First-principles data

Y$_6$RuBi$_2$ (No. 189); r2SCAN+rVV10; volume per atom: 28.0 Å^3/atom
Rb$_2$NaCuCl$_6$ (No. 225); r2SCAN+rVV10; volume per atom: 25.1 Å^3/atom